[LDA] (010) VTaO4 surface (#14), slab thickness = 9.4 Å: average DOS within approximately ±0.2 eV of the Fermi level = 0.463 states/eV per atom, spin polarisation in the vicinity of the Fermi level = 97.03 %, maximum atom-resolved spin moment = 1.837 μB
[r2SCAN] MgZr4Cu (#123): length of lattice vector a = 3.166 Å, cell parameter along the c axis = 12.74 Å
[HSE06] CaRuCoSi2 (I-4m2), (100) surface, 10.0 Å film (remark: doubtful: it includes the strain energy of another functional's geometry): E_surf = 2.0 J m-2
[PET-OMat-S (machine-learned potential)] Nb2Cr3Si (#194), neutral vacancy on the Cr sublattice, 36-atom host supercell, chemical potentials taken from the elemental phases: formation enthalpy = 2.7 eV
[HSEsol] (0001) Mg3V2O8 surface (#166), slab thickness = 13.7 Å: calculated min. direct gap = 2.867 eV [observed: bulk Mg3V2O8 (Cmce): optical gap = 3.85 eV (fundamental absorption boundary, optical absorption)]
[HSE06] (11-20) MgCd3SeTe3 surface (#156), slab thickness = 11.3 Å: calculated bandgap = 2.3 eV
[HISS] MoGaO3 (#15) (remark: not the ground state): maximum atom-resolved spin moment = 2.046 μB
[WC] Mg4Cd3Hg3S2Se8 (Pm): formation energy per atom = -0.7 eV atom⁻¹